r2SCAN predicts that the monoclinic La$_6$P$_5$S (010) surface [#12] (18.9-Å-thick slab) has a mean nearest-neighbour distance of 2.941 Å, a film thickness (nucleus to nucleus) of 16.91 Å and a minimum atomic pair distance r$_{min}$ of 2.848 Å.
PBEsol gives $\mathrm{As_{Ge}}$ in trigonal Sc$_3$CoIn$_3$Ge$_2$ [#157] (1/6 substitution) a substitution energy E$_{sub}$ of -0.1 eV.
r2SCAN predicts that neutral $\mathrm{O_{i}}$ in monoclinic Sr$_2$CaPbTe$_4$ [#10] (32 atoms per supercell) has a maximum atomic displacement in the host lattice of 0.492 Å.
r2SCAN predicts that a neutral In vacancy in Ni9In2Sb [P4/mmm] (48-atom cell) has an average outward movement of the atoms coordinating the defect site of -0.118 Å and a maximum atomic displacement in the host lattice of 0.132 Å.
HSE12s predicts that $\mathrm{W_{La}}$ in rhombohedral LaAlO$_3$ [#167] (1/8 substitution) (remark: doubtful) has a computed maximum bandgap in the neighbourhood of the Fermi energy of 3.504 eV. In experiments on undoped LaAlO3 (perovskite, R-3c), the band gap is 5.6 eV.
mBEEF predicts that a neutral S interstitial in Sc8C3NS3 [R-3m] (30-atom cell) has a D(E) averaged from about 0.4 eV below to about 0.4 eV above E$_F$ of 0.212 states/eV per atom.
r2SCAN gives Ga6AlInAs6Sb2 [Pm] a mass per unit volume of 5.221 g/cm3, a mean nearest-neighbour distance of 2.478 Å, an a-axis lattice constant of 7.147 Å, a b of 4.130 Å, a lattice parameter c of 13.71 Å and a cell angle beta (conventional cell) of 100.0 °.
vdW-DF3-opt1 gives tetragonal MgZrIn$_6$ [#123] a D(E) averaged from about 0.4 eV below to about 0.4 eV above E$_F$ of 0.481 states/eV per atom.